compound; space group; case; theory; remark; r²SCAN co-adsorption energy of adjacent NH3 fragments [eV]
ScHf3C4; Pm-3m; (100) surface; DFT (r2SCAN); on the ScHfC2 side of (100), N next to Hf, H to C; -0.81
MoNi14Si (molybdenum nickel silicide); P4/mmm; (101) surface; DFT (r2SCAN); on the MoNi7 side of (101), N next to Mo, H to Ni; -1.34
Y4GaZrS4 (yttrium gallium zirconium sulfide); I4/m; (310) surface; DFT (r2SCAN); on (310), N next to Y, H to Ga, Y and Zr; -0.67
TiMnFe2Ni4Sb4(110) surface; P-42m; -; DFT (r2SCAN); on the Ni side of (110), next to Ni and Ti; -2.14
CaAgP (calcium silver phosphide); P63/mmc; (10-11) surface; DFT (r2SCAN); on (10−11), N next to Ca, H to P; -0.80
Sc2SnO (scandium tin oxide); Pnma; (210) surface; DFT (r2SCAN); on (210), next to Sc; -1.00
intermetallic Ca3Ag3Zn8(123) surface; Immm; -; DFT (r2SCAN); on (123), N next to Ca and Zn, H to Ag, Ca and Zn; -0.99
Sm2HfN3; C2/m; (131) surface; DFT (r2SCAN); on (131), N next to Sm, H to N; -1.00
antiperovskite Sr3PbO; Pm-3m; (211) surface; DFT (r2SCAN); on (211), N next to Sr, H to O; -0.14
Sc4Ge2C(001) surface; I4/mmm; -; DFT (r2SCAN); on (001), N next to Sc, H to Ge; -0.32
Nd5NSe4(103) surface; P-1; -; DFT (r2SCAN); on (103), N next to Nd, H to N; -1.07
Sc3TaN4 (scandium tantalum nitride); Cmmm; (201) surface; DFT (r2SCAN); on (201), N next to Ta, H to N; -0.33
CaB6; Pm-3m; (111) surface; DFT (r2SCAN); on (111), N next to B and Ca, H to B; -1.43
Ca3Eu2C3P2(010) surface; Pnma; -; DFT (r2SCAN); on (010), N next to Ca and Eu, H to P; -1.07
Nb7As2S14(010) surface; P21; -; DFT (r2SCAN); on the second side of (010), nearest to As and S; 0.74
intermetallic TiSn3(101) surface; P42/mnm; -; DFT (r2SCAN); on (101), next to Sn and Ti; -0.56